DFT results

- Ca15Mg6Sb4As2S12 (P3), (10-11) surface: r²SCAN+rVV10 surface energy 0.6 J/m²
- CuSeO₄(001) surface (P1̄, no. 2): r²SCAN+U+rVV10 surface energy 0.2 J/m²
- AlScN₂(101̄2) surface (P3m1, no. 156): DFT (r2SCAN) surface energy 1.9 J/m²
- WTa₃₅N₁₈(201̄) surface (Cm, no. 8): DFT (r2SCAN) surface energy 2.7 J/m²
- La₄CaO₆(131) surface (C2/m, no. 12): DFT (r2SCAN) surface energy 0.6 J/m²
- GaBeAsTe(110) surface (P222₁, no. 17): r²SCAN+rVV10 surface energy 0.7 J/m²
- AlInO₂(0001) surface (R3̄m, no. 166): DFT (r2SCAN) surface energy 0.6 J/m²
- Al₂AuLi(100) surface (Fm3̄m, no. 225): DFT (r2SCAN) surface energy 0.5 J/m²
- VSrTeO₆(202̄1) surface (P312, no. 149): DFT (r2SCAN) (remark: may be polar) surface energy 0.6 J/m²
- Ta2NiOs3Rh2 (P4mm), (113) surface, no spin: DFT (r2SCAN) surface energy 2.9 J/m²
- BiRhSb(111̄) surface (P2₁/c, no. 14): r²SCAN+rVV10 surface energy 1.2 J/m²
- Cu3(BO3)2 (I-4), (101) surface: r²SCAN+U+rVV10 (remark: may be polar) surface energy 0.6 J/m²